r2SCAN+U+rVV10 run on triclinic C4H20MnN4O18V6 (#2) finished: elastic modulus c24 = -3.0 GPa, elastic modulus c25 = -2.6 GPa, elastic modulus c26 = 3.5 GPa, elastic modulus c34 = 6.2 GPa, elastic modulus c35 = -2.5 GPa, elastic modulus c36 = -3.5 GPa
DFT-r2SCAN run on orthorhombic ZrRhGe (#62) finished: elastic modulus c11 = 272 GPa, elastic modulus c12 = 121 GPa, elastic modulus c13 = 112 GPa, elastic modulus c22 = 266 GPa, elastic modulus c23 = 152 GPa, elastic modulus c33 = 302 GPa